Simulation summary

We ran PET-OMat-S (machine-learned potential) on ZrPdSi [P-62m] (remark: without LO-TO splitting) and found that its highest optical phonon frequency at Γ is 345 1/cm.